DFT results

| formula | symmetry | functional | computed band gap [eV] |
|---|---|---|---|
| Bi<sub>4</sub>Mg<sub>7</sub>Te | R-3m, No. 166 | HSE06 | 0.38 |